DFT results

Within harmonic transition-state theory on rev-vdW-DF2, cleavage of hydrogen from surface-bound AlH(CH3)2, with Al(CH3)2 and H both staying adsorbed, on θ-CuAl2(001) terminated by aluminum (remark: this method missed its lab check on barriers) is found to have a log10 of the rate constant of the forward reaction in s⁻¹ at 200 °C of 8.0, a log10 of the rate constant of the forward reaction in s⁻¹ at 300 °C of 8.8, a log10 of the rate constant of the forward reaction in s⁻¹ at 400 °C of 9.4, a log10 of the reverse reaction rate per site in s⁻¹ at unit coverages and 300 °C of 13.1 and a common logarithm of the reaction probability per molecule striking the surface from the gas at 300 °C of 0.0.